Simulation summary

Compound & Symmetry & System & Theory & Remark & Result \\
\hline
In4GaAlP6 & P3m1 & - & DFT-PBEsol & - & electron effective mass m* 0.12 m₀ \\
Ga₃P₂As & No. 156 & - & DFT (LDA) & - & elastic stiffness c33 174.2 GPa; elastic stiffness c44 46.31 GPa \\
MgZnSiO₄ & No. 74 & +1.6% (001) biaxial strain, out-of-plane dimension fixed & DFT-PBEsol & - & calculated lowest direct band-gap energy E_dir 2.712 eV \\
TaNbC2 & Imm2 & on the lattice of TaNbN2 & DFT-PBEsol & - & N(E) within ~0.2 eV of E_F 0.746 states/eV per atom; ⟨v_F⟩ 3.533 10⁵ m/s \\
W3S4Se2 & - & sheet & DFT (r2SCAN) & - & lattice parameter a 3.226 angstrom; unit-cell parameter b 16.75 angstrom; average nearest-neighbor distance 2.436 angstrom; height difference Δz between the highest and lowest atoms 3.287 angstrom; minimum distance from W to its nearest neighbors 2.398 angstrom; maximum first-shell bond length around tungsten 2.535 angstrom \\
Hg₂SeTe & No. 160 & - & PET-OMat-S (machine-learned potential) & - & V/N 33.9 Å3/atom \\
PbZnS2 & Cm & +0.75% biaxial strain in the (010) plane & DFT-PBEsol & - & maximum first-shell bond length around zinc 2.265 angstrom; (010) out-of-plane strain -0.306 % \\
CrRu2Si & Fm-3m & - & DFT-PBEsol & not the ground state & V/N 12.6 Å3/atom \\